Q: What does PBEsol give for rhombohedral Ga5AsSb4 (R3m) (+2% biaxial strain in the (10-10) plane)?
A: The density of states within about 0.2 eV of the Fermi level is 0.028 states/eV per atom, the energy relative to the unstrained cell is 6.919 meV/atom and the mean in-plane stress, positive in tension is 2.078 GPa.

Task: estimate the vdW-DF-cx result for orthorhombic TiTaSiGe (Pmmm) (-4.5% biaxial strain in the (001) plane) (remark: doubtful: the average over energy may be far from the value at the Fermi level itself, and can even change the other way).
Answer: density of states within about 0.2 eV of the Fermi level 0.515 states/eV per atom

Q: What does r2SCAN give for monoclinic IrCo2Ni (P2_1/m)?
A: The density of states within about 0.2 eV of the Fermi level is 0.893 states/eV per atom, the spin polarisation near the Fermi level is -43.52 % and the largest spin moment on one atom is 1.962 μB.

Task: estimate the PBE result for trigonal CoNiAs2 (P-3m1) (-2.4% uniaxial strain along [11-20], other dimensions held).
Answer: density of states within about 0.2 eV of the Fermi level 0.652 states/eV per atom, mean Fermi velocity 4.411 10⁵ m/s, energy relative to the unstrained cell 5.351 meV/atom and uniaxial stress, positive in tension -5.283 GPa

Q: What does PBE give for beta-tin silicon (+2.4% uniaxial strain along [110], other dimensions held)?
A: The density of states within about 0.2 eV of the Fermi level is 0.360 states/eV per atom, the mean Fermi velocity is 12.63 10⁵ m/s, the energy relative to the unstrained cell is 6.027 meV/atom and the uniaxial stress, positive in tension is 4.922 GPa.

Task: estimate the LDA result for rock-salt lanthanum monosulfide.
Answer: density of states within about 0.2 eV of the Fermi level 0.557 states/eV per atom and mean Fermi velocity 7.088 10⁵ m/s

Task: estimate the rVV10 result for hexagonal MgGeSe2 (P-6m2).
Answer: density of states within about 0.2 eV of the Fermi level 0.431 states/eV per atom

Q: What does TPSS give for rhombohedral InSbSe3 (R3m) (at 8 GPa)?
A: The density of states within about 0.2 eV of the Fermi level is 0.352 states/eV per atom.

Task: estimate the r2SCAN+rVV10 result for tetragonal MnFePd3Ni3 (P4mm).
Answer: density of states within about 0.2 eV of the Fermi level 0.512 states/eV per atom, spin polarisation near the Fermi level -43.55 % and largest spin moment on one atom 3.946 μB

Q: What does LDA give for tetragonal TiWCr2C2 (P4mm)?
A: The density of states within about 0.2 eV of the Fermi level is 0.607 states/eV per atom.

Q: What does PBE give for monoclinic PdAg2Cu3Sn2 (Pm) (+1.5% shear strain between [010] and [001])?
A: The density of states within about 0.2 eV of the Fermi level is 0.304 states/eV per atom, the energy relative to the unstrained cell is 0.353 meV/atom and the shear stress is 0.455 GPa.

Task: estimate the r2SCAN result for rhombohedral Ti3Hf2C2N3 (R3m) (+1.2% biaxial strain in the (0001) plane).
Answer: density of states within about 0.2 eV of the Fermi level 0.267 states/eV per atom, energy relative to the unstrained cell 5.695 meV/atom and mean in-plane stress, positive in tension 7.055 GPa

Q: What does PBE+SOC give for hexagonal Mn3Ir (P6_3/mmc)?
A: The density of states within about 0.2 eV of the Fermi level is 1.095 states/eV per atom.

Task: estimate the revPBE result for Pb2CGe (P3m1) (remark: doubtful).
Answer: density of states within about 0.2 eV of the Fermi level 0.306 states/eV per atom

Q: What does LDA give for trigonal Rh3Co7 (P3m1) (+2% biaxial strain in the (0001) plane, other dimensions held)?
A: The density of states within about 0.2 eV of the Fermi level is 1.172 states/eV per atom, the spin polarisation near the Fermi level is -18.18 % and the largest spin moment on one atom is 1.729 μB.

Q: What does PBE give for trigonal MgAl2CGe (P3m1) (at 6 GPa)?
A: The density of states within about 0.2 eV of the Fermi level is 0.185 states/eV per atom.

Task: estimate the PBE result for tetragonal TiNiSi2 (P4/mmm) (+3% biaxial strain in the (001) plane).
Answer: density of states within about 0.2 eV of the Fermi level 0.478 states/eV per atom, energy relative to the unstrained cell 17.15 meV/atom and mean in-plane stress, positive in tension 6.869 GPa

Task: estimate the PBEsol result for trigonal MoRu2Co3 (P3m1).
Answer: density of states within about 0.2 eV of the Fermi level 1.160 states/eV per atom, spin polarisation near the Fermi level -4.66 % and largest spin moment on one atom 1.228 μB

Q: What does MS2 give for hexagonal ReSeTe (P-6m2)?
A: The density of states within about 0.2 eV of the Fermi level is 0.871 states/eV per atom, the spin polarisation near the Fermi level is 10.16 % and the largest spin moment on one atom is 0.354 μB.

Q: What does AM05 give for cubic BaMoO3 (+2% biaxial strain in the (110) plane, other dimensions held) (remark: doubtful: the k-mesh, or the interpolation on it, may be too coarse)?
A: The density of states within about 0.2 eV of the Fermi level is 0.395 states/eV per atom.

Q: What does revPBE+U give for tetragonal Hg2CrO4 (I4/mmm)?
A: The density of states within about 0.2 eV of the Fermi level is 0.315 states/eV per atom, the spin polarisation near the Fermi level is 57.66 % and the largest spin moment on one atom is 1.891 μB.

Task: estimate the optB88-vdW result for rhombohedral IrCu2Al (R3m).
Answer: density of states within about 0.2 eV of the Fermi level 0.456 states/eV per atom

Task: estimate the LDA result for EuGe2-type calcium disilicide (-1.5% biaxial strain in the (11-20) plane).
Answer: density of states within about 0.2 eV of the Fermi level 0.193 states/eV per atom, mean Fermi velocity 6.607 10⁵ m/s and mean in-plane stress, positive in tension -1.955 GPa

Q: What does PBEsol+D3 give for hexagonal Li4CuAsF3 (P6/mmm) (+3.6% shear strain between [0001] and [11-20])?
A: The density of states within about 0.2 eV of the Fermi level is 0.444 states/eV per atom.